With vdW-DF3-opt2, we obtain for Ni<sub>4</sub>PdV (space group F-43m) a density of states within about 0.4 eV of the Fermi level of 1.036 states/eV per atom.
With BEEF-vdW, we obtain for C<sub>3</sub>Ga<sub>2</sub>V<sub>5</sub> (space group R-3m) a density of states within about 0.4 eV of the Fermi level of 0.575 states/eV per atom.
With r2SCAN+SOC, we obtain for a Zn<sub>Nb</sub> center in A15 triniobium aluminide (space group Pm-3n) (1 in 24) a density of states within about 0.4 eV of the Fermi level of 0.978 states/eV per atom.
With AM05, we obtain for MgMoPt<sub>6</sub> (space group P4/mmm) a density of states within about 0.4 eV of the Fermi level of 0.698 states/eV per atom.
Calculations on Sr substituting for Mo in Mo (space group Im-3m) (1.85% Sr) with TM yield a density of states within about 0.4 eV of the Fermi level of 0.636 states/eV per atom.
Calculations on ZrNi3S3 (space group R-3) with DFT-PBEsol yield a density of states within about 0.4 eV of the Fermi level of 0.749 states/eV per atom, a spin polarisation near the Fermi level of -7.71 % and a largest spin moment on one atom of 0.197 μB.
With DFT-r2SCAN, we obtain for a Fe<sub>Ni</sub> center in NiTi<sub>3</sub> (space group Imm2) (1 in 9) a density of states within about 0.4 eV of the Fermi level of 1.081 states/eV per atom.
Calculations on yttrium tetraboride (space group P4/mbm) with r2SCAN+rVV10 yield a density of states within about 0.4 eV of the Fermi level of 0.110 states/eV per atom.